Computed values

Si dangling bond (backed by two Si and one Ge) with N in place of the Si near the interface of SiO2 on Si0.75Ge0.25(110) strained to Si, z = 0.9 Å into Si0.75Ge0.25, with z = 0 at interface 2 by DFT-r2SCAN (remark: one site in one model; not checked against measurements) → passivation reaction energy (negative if exothermic) exchanging atoms with N2 molecules and Si (Fermi level at mid-gap of Si0.75Ge0.25) -1.54 eV